DFT results

Sn5S7Se3 in Cm, sheet, 1 layer by PET-OMAD-S+D3(BJ) (machine-learned potential) → cleavage energy 0.51 J/m2
GeBi2Se2Te2 in R3m, sheet, 1 layer by rev-vdW-DF2 → cleavage energy 0.36 J/m2
Sb2SeTe2 in R3m, sheet, 2 layers by PBE+D3(BJ) → cleavage energy 0.51 J/m2
Hg3AsSe3SI in P6_3mc, sheet, 3 layers by PET-OMat-S+D3(BJ) (machine-learned potential) → cleavage energy 0.45 J/m2
VS2 in R-3m, sheet, 3 layers by PBE+D3(BJ) → cleavage energy 0.59 J/m2
Bi3Se4 in R-3m, sheet, 2 layers by PBE+D3(BJ) (remark: doubtful) → cleavage energy 0.39 J/m2
2H-SnS2 in P-3m1, sheet, 3 layers by PBE+D3(BJ) → cleavage energy 0.34 J/m2
Ga2TeSe in R3m, sheet, 2 layers by PET-MAD-S 1.6+D3(BJ) (machine-learned potential) → cleavage energy 0.31 J/m2
MoSSe in Imm2, sheet, 1 layer by PET-OMat-S+D3(BJ) (machine-learned potential) → cleavage energy 0.54 J/m2
epsilon-InSe, sheet, 2 layers by PBE+D3(BJ) → cleavage energy 0.31 J/m2
CuSnO2 in P4mm, sheet, 3 layers by PBE+D3(BJ) → cleavage energy 0.39 J/m2
CNH6F in R3m, sheet, 1 layer by PBEsol+D3(BJ) → cleavage energy 0.36 J/m2